DFT results

Calculations on the reaction O-H* + SiH3(NSi2H6) → O-SiH2(NSi2H6)* + H2 (first ligand exchange) on SiO2(101) (α-cristobalite, 4.9 single silanols/nm²) (1.63 nm² supercell) with HSE06-D3(BJ)//r²SCAN+rVV10 yield a slab LUMO energy relative to vacuum after the reaction step (any gaseous product removed) of -1.28 eV.